DFT results

* BiAgSr (space group P-6m2): WC density of states within about 0.2 eV of the Fermi energy 0.243 states/eV per atom, avg. Fermi velocity v_F 3.956 10⁵ m/s
* Cu3AsS4 (space group P-43m), ε = +2% along [110], all other strain components zero: WC density of states within about 0.2 eV of the Fermi energy 0.379 states/eV per atom
* ScTiRuFe (space group F-43m), on the lattice of ScZrRuFe: LDA density of states within about 0.2 eV of the Fermi energy 0.991 states/eV per atom, avg. Fermi velocity v_F 3.272 10⁵ m/s, spin polarization ratio near the Fermi energy -37.70 %, largest atomic spin magnetic moment 0.438 Bohr magnetons
* Sr3GaO (space group Pm-3m): vdW-DF3-opt2 density of states within about 0.2 eV of the Fermi energy 1.024 states/eV per atom
* PtCa4 (space group Pm-3m): vdW-DF3-opt2 density of states within about 0.2 eV of the Fermi energy 0.661 states/eV per atom
* Al3Cu2Y (space group P6/mmm), [0001], [11-20] shear strain component = +4.5%: HSE06 density of states within about 0.2 eV of the Fermi energy 0.227 states/eV per atom, strain energy E_s 8.884 meV per atom, stress in shear 3.809 GPa
* TaBaP2 (space group R-3m): r2SCAN+SOC density of states within about 0.2 eV of the Fermi energy 0.550 states/eV per atom, avg. Fermi velocity v_F 4.305 10⁵ m/s
* PtCaAs (space group P-6m2), in the unit cell of LaPtAs: r2SCAN density of states within about 0.2 eV of the Fermi energy 0.453 states/eV per atom, avg. Fermi velocity v_F 6.237 10⁵ m/s, direction-averaged Drude plasma frequency 4.891 eV, Drude ħω_p (ab-plane component) 5.471 eV, unscreened plasma frequency along c 3.450 eV, ⟨ρλ⟩ (orientational average) 14.65 10⁻¹⁶ Ω m²
* NbZrC2 (space group R3m): TM density of states within about 0.2 eV of the Fermi energy 0.534 states/eV per atom, avg. Fermi velocity v_F 2.873 10⁵ m/s
* BaSr2CaZn (space group P4/mmm): PBEsol density of states within about 0.2 eV of the Fermi energy 1.290 states/eV per atom, isotropic shear modulus μ (Hill approximation) 8.06 GPa, VRH Young's modulus 20.83 GPa, C11 28.88 GPa, C12 10.50 GPa, C13 10.15 GPa
* Co7Ge (space group Fm-3m): HSE06 density of states within about 0.2 eV of the Fermi energy 0.306 states/eV per atom, spin polarization ratio near the Fermi energy -13.34 %, largest atomic spin magnetic moment 1.808 Bohr magnetons
* AlMgY (space group Imma): OFR2 density of states within about 0.2 eV of the Fermi energy 0.761 states/eV per atom
* GaZnCoIr (space group F-43m): AM05 density of states within about 0.2 eV of the Fermi energy 0.436 states/eV per atom, avg. Fermi velocity v_F 5.183 10⁵ m/s
* MnFe2Si (space group Fm-3m), +0.75% uniaxial strain along [001]: r2SCAN density of states within about 0.2 eV of the Fermi energy 0.847 states/eV per atom, avg. Fermi velocity v_F 1.576 10⁵ m/s, spin polarization ratio near the Fermi energy 99.29 %, largest atomic spin magnetic moment 2.819 Bohr magnetons, strain energy E_s -0.656 meV per atom, uniaxial tensile stress (negative in compression) -1.253 GPa
* AgNb2 (space group I4/mmm): AM05 density of states within about 0.2 eV of the Fermi energy 0.714 states/eV per atom
* HfRh2Fe (space group P4/mmm): TASK (remark: not the ground state) density of states within about 0.2 eV of the Fermi energy 0.624 states/eV per atom, avg. Fermi velocity v_F 3.594 10⁵ m/s, spin polarization ratio near the Fermi energy -85.77 %, largest atomic spin magnetic moment 3.456 Bohr magnetons
* Al2GaIr (space group Cmcm): LDA density of states within about 0.2 eV of the Fermi energy 0.265 states/eV per atom
* ZrHfSe3Te (space group P3m1), -2.25% [1-100] uniaxial strain: rVV10 density of states within about 0.2 eV of the Fermi energy 0.208 states/eV per atom, strain energy E_s 3.475 meV per atom, uniaxial tensile stress (negative in compression) -1.812 GPa
* ZnP2 (space group P63/mmc): WC (remark: doubtful) density of states within about 0.2 eV of the Fermi energy 0.339 states/eV per atom
* Co2ZrAs2 (space group I4/mmm): PBEsol density of states within about 0.2 eV of the Fermi energy 0.482 states/eV per atom, spin polarization ratio near the Fermi energy -8.71 %, largest atomic spin magnetic moment 0.564 Bohr magnetons
* In2AlGaNAs3 (space group Pmm2): r2SCAN density of states within about 0.2 eV of the Fermi energy 0.024 states/eV per atom
* MoHfCN (space group Pmn21): LDA density of states within about 0.2 eV of the Fermi energy 0.550 states/eV per atom
* HfSnSe4 (space group C2/m): PBEsol density of states within about 0.2 eV of the Fermi energy 0.263 states/eV per atom
* InNi2Si2 (space group I4/mmm), on the lattice of MgNi2Si2: r2SCAN density of states within about 0.2 eV of the Fermi energy 0.518 states/eV per atom, direction-averaged Drude plasma frequency 6.601 eV, Drude ħω_p (ab-plane component) 6.617 eV, unscreened plasma frequency along c 6.569 eV, ⟨ρλ⟩ (orientational average) 7.729 10⁻¹⁶ Ω m², bulk resistivity × MFP, basal plane 7.535 10⁻¹⁶ Ω m²
* MgNi4Sb (space group C2/m): optB86b-vdW density of states within about 0.2 eV of the Fermi energy 0.702 states/eV per atom
* AlGaNbTi (space group Pmmm), +2% isotropic strain within the (100) plane: r2SCAN density of states within about 0.2 eV of the Fermi energy 0.508 states/eV per atom, avg. Fermi velocity v_F 5.219 10⁵ m/s, strain energy E_s 4.038 meV per atom, mean in-plane stress σ_∥ (positive = tensile) 2.012 GPa
* ZrIr2 (space group Cmmm), on the lattice of TiIr2: PBEsol+SOC density of states within about 0.2 eV of the Fermi energy 0.543 states/eV per atom
* SnCuBa (space group P4/nmm): HISS+SOC density of states within about 0.2 eV of the Fermi energy 0.506 states/eV per atom
* CuAu2 (space group P4/nmm): OFR2 density of states within about 0.2 eV of the Fermi energy 0.292 states/eV per atom
* SnAlV6 (space group Pm-3): r2SCAN+rVV10 density of states within about 0.2 eV of the Fermi energy 1.704 states/eV per atom
* Mo3CrZrTa (space group R3m), in the unit cell of HfZrCrMo3: r2SCAN+rVV10 (remark: doubtful: the average over energy may be far from the value at the Fermi level itself, and can even change the other way) density of states within about 0.2 eV of the Fermi energy 0.583 states/eV per atom
* BiRu2Mn (space group Fm-3m): PBEsol density of states within about 0.2 eV of the Fermi energy 0.741 states/eV per atom, avg. Fermi velocity v_F 2.729 10⁵ m/s, spin polarization ratio near the Fermi energy 92.71 %, isotropic shear modulus μ (Hill approximation) 78.81 GPa, VRH Young's modulus 208.6 GPa, C11 277.2 GPa